Computed values

gas-phase dissociation tBuCOOH⁺ → tBu + HOCO⁺, parent molecule: pivalic acid by ωB97M-V//ωB97X-D3(BJ) (remark: not checked against measurements) → ΔE of dissociation at 0 K 1.98 eV
a-Al2O3 with a surface OH coverage of 7.2 per nm², reaction [C6H6N]* + Mo(MeCp)(CO)2(NO) → [C6H6N]Mo(MeCp)(CO)(NO)* + CO (Mo(MeCp)(CO)2(NO) = dicarbonyl(methylcyclopentadienyl)(nitrosyl)molybdenum) at a full inhibitor layer of aniline (bound by aniline + OH* → C6H6N* + H2O; 4.5 per nm²), less one molecule per cell,, 1.11 nm² slab cell, gas phase at 10 Pa by transition-state theory on rev-vdW-DF2//r2SCAN+rVV10 (remark: not checked against measurements; an unconfirmed saddle; one patch of a glass that a learned potential made; the slab has a lower form; with estimated vibrations) → log10 of the net rate per site in s⁻¹ at 150 °C, ignoring competing reactions -24.7, log10 of the net rate per site in s⁻¹ at 250 °C, ignoring competing reactions -20.5, log10 of the net rate per site in s⁻¹ at 350 °C, ignoring competing reactions -17.6
substitutional Zn at the Pt site 1.0 Å below the Si-terminated PtSi(011) surface, unit cell with b < a < c, Zn leaves the site during geometry optimization by BEEF-vdW on rescaled rev-vdW-DF2 geometries (remark: the same calculation in rev-vdW-DF2 missed its lab check on pure metals) → Zn-for-Pt substitution energy vs. solid zinc and platinum 1.39 eV, seg. energy (ref. like site at depth 4.0 Å, negative favors this site) -0.66 eV
bare Cu(111), reaction [C2H5S]* + Ru(EtCp)2 → EtCp* + [C2H5S]Ru(EtCp) (Ru(EtCp)2 = bis(ethylcyclopentadienyl)ruthenium) at a full inhibitor layer of ethanethiol (bound by EtSH → C2H5S* + ½ H2; 6.1 per nm²), 1.48 nm² cell by rev-vdW-DF2//r2SCAN+rVV10 (remark: not checked against measurements; a surface atom is drawn up, over an unknown barrier) → reaction energy to the fully separated products, referenced to the separated reactants 4.03 eV
Pt5HgP (P4/mmm), after r2SCAN structural relaxation by LAK + Boltzmann transport with a constant mean free path (remark: the same calculation in r2SCAN missed its lab check; a component's sign depends on the scattering that is assumed) → 295 K ordinary Hall coeff. (low field, B along a, − for electrons, + for holes) 4.14 ×10⁻¹⁰ m³/C, ordinary part of the weak-field Hall coefficient at 295 K for H//c (RH < 0 if electron-like) 2.72 ×10⁻¹⁰ m³/C, orientationally averaged weak-field ordinary Hall coefficient at 295 K 3.67 ×10⁻¹⁰ m³/C
Mo-substitutional Cr in freestanding ML 2H-MoTe2 by r2SCAN+rVV10+SOC (remark: such values missed their lab check) → (0/-1) defect level above the top of the valence band 0.89 eV, (0/-1) defect level below the bottom of the conduction band 0.15 eV, CTL (0/-1) w.r.t. vacuum -4.06 eV, (-1/-2) defect level above the top of the valence band 1.52 eV, (-1/-2) defect level below the bottom of the conduction band -0.48 eV, CTL (-1/-2) w.r.t. vacuum -3.42 eV
amorphous InGaZnO4 quenched at 3 K/ps, O atom (neighbours Ga at 1.96 Å (which has 5 O), Zn at 2.00 Å (4 O), In at 2.08 Å (4 O); 2.62 Å from the defect) at an O vacancy holding one H (charge +1; as H on metal; the missing O was bonded to 1 Ga and 2 Zn; nearest metals Ga at 1.5 Å, Zn at 2.0 Å, Zn at 2.6 Å, Ga at 2.9 Å and Ga at 2.9 Å) by LAK ΔSCF on r2SCAN geometries (remark: not checked against measurements; a learned potential made the glass; includes a lasting rearrangement of the glass; without the cell's charged background, about 0.2 eV higher per unit of positive charge) → EB(O 1s) − ⟨EB(O 1s, defect-free film)⟩ -0.53 eV
the gas-phase dissociative ionization e⁻ + RuMeF2 → RuMeF + F⁺ + 2 e⁻ by CCSD(T)//ωB97X-D3(BJ) (remark: not checked against measurements) → thermochemical reaction threshold ΔE(0 K) 22.01 eV